DFT results

r²SCAN run on thorium cobalt boride Th₂CoB₁₀ (Pbam) finished: zz component of the Th electric-field-gradient tensor in its principal axis system = 7.42 ×10²¹ V/m², thorium electric field gradient (EFG) asymmetry parameter = 0.17, magnitude of e²qQ/h at the Th site = 558 MHz, Th NQR frequency ν_NQR (highest line) = 166 MHz, zz component of the Co electric-field-gradient tensor in its principal axis system = -4.06 ×10²¹ V/m², cobalt electric field gradient (EFG) asymmetry parameter = 0.72
r²SCAN run on V-W-Mo compound V₂W₄Mo (P1) finished: single-crystal elastic constant C24 = -21.1 GPa, single-crystal elastic constant C25 = -9.0 GPa, single-crystal elastic constant C26 = 13.2 GPa, single-crystal elastic constant C34 = 16.7 GPa, single-crystal elastic constant C35 = 17.6 GPa, single-crystal elastic constant C36 = 12.5 GPa